germania (GeO2) (space group C2/m), (110)-oriented surface, thickness t = 11.3 Å / SCAN+rVV10 / CBM depth below vacuum: 5.3 eV
MgScPt4Si2 (space group Amm2), neutral Mg-on-Si antisite (9-fold site), 24-atom cell / r2SCAN meta-GGA / average outward displacement of the defect's nearest neighbors: 0.081 Å / max. displacement of host atoms: 0.142 Å
Al8MoPt4TaTi2 (space group Fmm2) / HSE06 hybrid DFT (remark: doubtful: it includes the strain energy of another functional's geometry) / heat of formation: -0.5 eV/atom
Al2AsInP2 (space group P63mc) / r2SCAN meta-GGA / theoretical energy gap: 1.2 eV
Mn4Nb5W (101) surface (space group P4/mmm), thickness t = 12.0 Å / vdW-DF2 / magnetization M: 0.3 μB per atom
MoRu4Ti5 (110) surface (space group P4/mmm), thickness t = 8.6 Å / HSE06 hybrid DFT (remark: doubtful: it includes the strain energy of another functional's geometry) / specific surface energy: 2.9 J/m²
Al3As5Ga3P (space group Pmm2), neutral Ga vacancy (next to 3 As and 1 P), supercell of 24 atoms / SOGGA / theoretical maximum gap around the Fermi energy: 0.725 eV / theoretical ε(lowest unoccupied) − ε(highest occupied): 0.000 eV
La3Pt2In3 (space group P-62m) / HSE06 hybrid DFT (remark: doubtful: it includes the strain energy of another functional's geometry) / heat of formation: -1.0 eV/atom
Al2C2V3W (11-20) surface (space group P3m1), thickness t = 7.3 Å / r²SCAN+SOC / theoretical energy gap: 0.0 eV
Au4Cu (space group I4/mmm), Pt substitutional on Au (next to 8 Au and 4 Cu), substituted fraction x = 1/20 / HSE06 hybrid DFT (remark: doubtful: the k-mesh, or the interpolation on it, may be too coarse) / DOS within ~0.4 eV of E_F: 0.210 states/eV per atom
SrAgVTe3 (space group P21/m), (001) surface, 9.4 Å film / HISS / largest local magnetic moment (spin contribution): 2.199 Bohr magnetons
Ge8S3SeTe4 (space group P1), Ga substituting for Ge (site 2 of 8), 1 in 16 / DFT (PBEsol) / a: 3.967 Å / lattice parameter b: 9.046 Å / unit-cell edge length c: 10.96 Å / mean dopant-site bond length (CN = 6): 2.912 Å / relative change in volume per atom: -0.930 %
V3W5 (110) surface (space group P4/mmm), thickness t = 6.5 Å / DFT (PBEsol) / DOS within ~0.2 eV of E_F: 1.139 states/eV per atom
NbPd2 (space group Immm), (010) surface, 9.8 Å film / r2SCAN meta-GGA / DOS within ~0.2 eV of E_F: 0.840 states/eV per atom
Cu3MoTi4 (space group P4/mmm), Nb substitutional on Mo, substituted fraction x = 1/4 / r2SCAN meta-GGA / a: 3.142 Å / unit-cell edge length c: 12.04 Å / mean dopant-site bond length (CN = 8): 2.724 Å / relative change in volume per atom: 0.639 %
Al7As7InP (space group Cm), neutral P on the As site (site 2 of 5), 32-atom supercell, referenced to the pure elements / HSE06 hybrid DFT (remark: doubtful: it includes the strain energy of another functional's geometry) / formation enthalpy: -0.1 eV
Sc3Mn2IrSnGe2 (space group Amm2) / TPSS / theoretical energy gap: 0.0 eV
FeNi2Rh (space group I4/mmm), neutral Rh vacancy, supercell of 36 atoms / DFT (PBEsol) / DOS within ~0.4 eV of E_F: 1.048 states/eV per atom / spin polarization near E_F: -20.52 % / total spin moment per cell: 43.28 Bohr magnetons / largest local magnetic moment (spin contribution): 2.955 Bohr magnetons
GeSe2Te3Y6 (space group C2/m) / HSE06 hybrid DFT / DOS within ~0.4 eV of E_F: 0.339 states/eV per atom
WMoS2Te2 (space group R3m), Cr substituting for Mo, 1 in 4 / DFT (PBEsol) (remark: doubtful: it includes the strain energy of another functional's geometry) / energy of substitution: 0.7 eV
CoNi4Pd3 (100) surface (space group I4/mmm), thickness t = 5.5 Å / HSE06 hybrid DFT (remark: doubtful: the cells may be in different spin or electronic states, so their differences needn't come from the stated change) / magnetization M: 0.9 μB per atom
Cd2S4SeZn3 (space group Imm2) / r2SCAN meta-GGA / conduction-band effective mass: 0.16 m₀
Cr4NiV5 (101) surface (space group P4/mmm), thickness t = 5.7 Å / HSE06 hybrid DFT / DOS within ~0.2 eV of E_F: 0.561 states/eV per atom
Ni3PtSi4 (010) surface (space group P21/m), thickness t = 5.1 Å / r²SCAN+rVV10 / theoretical energy gap: 0.0 eV
La5As3PSb (space group Cm) / MACE-MPA-0 (machine-learned potential) / compression modulus: 60 GPa
FeIr2Pt, slab model of the (100) surface, approx. thickness 8 Å, Ru instead of the outermost Fe / MS-B86bl (remark: doubtful) / DOS within ~0.2 eV of E_F: 1.138 states/eV per atom / spin polarization near E_F: -10.82 % / largest local magnetic moment (spin contribution): 3.039 Bohr magnetons
Ga2AlP2Sb (space group Cm), (010) surface, 8.0 Å film / SCAN (remark: doubtful: it includes the strain energy of another functional's geometry) / specific surface energy: 0.8 J/m²
Ca2GaIrO6 (space group C2/m) / rMS-RPBEl (remark: doubtful: it includes the strain energy of another functional's geometry) / heat of formation: -1.7 eV/atom
PbSSrTe (space group R3m) / LC-ωPBE / theoretical energy gap: 6.4 eV
Br4MgPb (space group P2/m), Sb substitutional on Pb, substituted fraction x = 1/4 / rVV10 / total spin moment per cell: 1 Bohr magnetons / largest local magnetic moment (spin contribution): 0.362 Bohr magnetons
B2Nb3 (space group P4/mbm), Mg substitutional on Nb (12-fold site), substituted fraction x = 1/18 / r2SCAN meta-GGA / DOS within ~0.4 eV of E_F: 0.328 states/eV per atom
Mg3La (space group P63/mmc), (0001) surface, 7.9 Å film / sX-LDA / work function Φ: 3.3 eV